diamond (C), boron at an interstitial site (B_i) by r2SCAN (remark: this charge state isn't settled) -> distance from the B atom to its nearest neighbour, C (charge +1) 1.32 Å